| formula | space group | theory | r2SCAN gap with the coupling [eV] |
|---|---|---|---|
| monoclinic Ca₃SiN₃F | C2/c, No. 15 | r2SCAN + spin-orbit coupling | 2.97 |
| monoclinic C₁₀H₁₆N₂O₄ | P2₁, No. 4 | r2SCAN + spin-orbit coupling | 3.78 |